Calculated properties

With r²SCAN, we obtain for a neutral Bi-on-Rh antisite in RhPt2Bi4 in C2/m (28-atom cell) a density of states within about 0.4 eV of the Fermi level of 0.471 states/eV per atom.

Calculations on Se substituting for S (site 1 of 2) in Sc4SiS3 in I4/mmm (1 in 12) with GGA-PBEsol yield a substitution energy of 0.67 eV.

Calculations on the (110) surface plane of ordered PbS0.2Te0.8 in C2/m (d_slab = 8.5 Å) with GGA-PBEsol yield an electron affinity of 3.78 eV.

With DFT-LDA, we obtain for the (010) surface plane of Pb5CdS6 in C2/m (d_slab = 12.3 Å) an ionization potential of 4.85 eV.

Calculations on the (010) surface plane of wolframite InNbO4 (d_slab = 11.6 Å) with r²SCAN yield a surface energy of 0.90 J/m².

Calculations on an ultrathin sheet of GeSb2Te4 in R3m (2-layer-thick film) with r2SCAN+rVV10 (remark: doubtful: the gap is so narrow that the bands may be crossed or inverted) yield a theoretical band gap of 0.06 eV.

With PBEsol+DMFT, we obtain for a fluorine substitutional on oxygen (FO) in MoOBr4 in I4 (substitution level 1/5) a largest lasting moment of a d shell in the paramagnet of 0.409 μB and a largest instantaneous moment of a d shell of 1.739 μB.

With r²SCAN, we obtain for a manganese substitutional on cadmium (MnCd) in CdCN2 in R-3m (substitution level 1/13) a theoretical widest gap near the Fermi level of 2.187 eV and a theoretical gap between filled and empty levels of 2.187 eV.

Calculations on an ultrathin sheet of orthorhombic SiAs2 (1 ML) with DFT-LDA yield an ionization potential of 5.33 eV.

Calculations on the (10-11) surface plane of La4Zn2In in R-3m (d_slab = 8.9 Å) with HSE yield a density of states within about 0.2 eV of the Fermi level of 0.613 states/eV per atom.

Calculations on the (0001) surface plane of Nb5Mo4 in P-3m1 (d_slab = 8.3 Å) with BEEF-vdW yield a density of states within about 0.2 eV of the Fermi level of 0.845 states/eV per atom.

Calculations on a bismuth substitutional on tellurium (BiTe) (site 3 of 6) in Cd4Zn3SeTe6 in R3m (substitution level 1/18) with r²SCAN yield a substitution energy of 2.07 eV.